Simulation summary

Within r²SCAN+rVV10, one Ne atom in hydrogenated amorphous silicon carbonitride (SiCN:H) with 21% H (modelled as Si46N32C26H28) (at one cell's bottleneck, in a ring of 9 Si, 4 C and 5 N atoms, centred 1.45 Å from the nearest atom of the undisturbed glass, closest contact Ne to H 1.82 Å, at the transition state) (remark: the glass is a bond-switching model) is found to have an ω_harm of the guest (highest mode, fixed host) of 330 cm^-1 and an ω_harm of the guest (2nd highest mode, fixed host) of 190 cm^-1.
Within r²SCAN+rVV10, one CH4 molecule in SiO2 (amorphous, densified) (transition-state structure in the ring of 8 Si and 8 O forming one cell's limiting constriction, whose centre lies 1.65 Å from the nearest atom of the undistorted network, shortest contact 1.94 Å from guest H to host O) (remark: the glass is a bond-switching model) is found to have a 7th highest harmonic eigenfrequency of the guest with the glass immobilised of 1390 cm^-1, a 8th highest harmonic eigenfrequency of the guest with the glass immobilised of 1370 cm^-1, a 9th highest harmonic eigenfrequency of the guest with the glass immobilised of 1340 cm^-1, a 10th highest harmonic eigenfrequency of the guest with the glass immobilised of 610 cm^-1, a 11th highest harmonic eigenfrequency of the guest with the glass immobilised of 490 cm^-1 and a 12th highest harmonic eigenfrequency of the guest with the glass immobilised of 430 cm^-1.
Within r²SCAN+rVV10, one CH4 molecule in Si32C16O48H32 model of organosilicate glass (SiCOH) in which one bridge in four is CH2 (saddle point at one simulation cell's bottleneck, Si11C5O6 ring, centered 1.43 Å from the closest atom of the pristine glass, closest contact H···H = 1.79 Å) (remark: the glass is a bond-switching model) is found to have an ω_harm of the guest (highest mode, fixed host) of 3210 cm^-1, an ω_harm of the guest (2nd highest mode, fixed host) of 3180 cm^-1, a 3rd highest harmonic vibrational wavenumber of the guest in the rigid glass of 3150 cm^-1, a 4th highest harmonic eigenfrequency of the guest with the glass immobilised of 3040 cm^-1, a 5th highest harmonic eigenfrequency of the guest with the glass immobilised of 1580 cm^-1 and a 6th highest harmonic eigenfrequency of the guest with the glass immobilised of 1560 cm^-1.
One HCl molecule in porous organosilicate glass (SiCOH) with a CH3:Si ratio of 2:3 (Si27C18O45H54 model) (transition state with a closest contact of 2.27 Å between two H atoms, at the bottleneck of one cell, centered 2.37 Å from the nearest atom of the glass before insertion) was studied in r²SCAN+rVV10 (remark: the glass is a bond-switching model; a lower path may be missing), where its ω_harm of the guest (highest mode, fixed host) equals 2890 cm^-1, its ω_harm of the guest (2nd highest mode, fixed host) equals 210 cm^-1, its 3rd highest harmonic vibrational wavenumber of the guest in the rigid glass equals 100 cm^-1, its 4th highest harmonic eigenfrequency of the guest with the glass immobilised equals 70 cm^-1 and its 5th highest harmonic eigenfrequency of the guest with the glass immobilised equals 50 cm^-1.